Computed values

Crystal	Case	Functional	Remark	Diffusion barrier for the most favourable orientation under uniaxial [100] loading, strain -1% [eV]	Diffusion barrier for the most favourable orientation under uniaxial [100] loading, strain +1% [eV]
rhombohedral perovskite LaAlO3	interstitial H diffusion, path: the lowest for long-range travel, charge +1	r2SCAN	rough, as the host's stress is far from linear; a rival form or path lies close; an unconfirmed saddle; it may have changed its form; not checked against measurements	0.276	0.199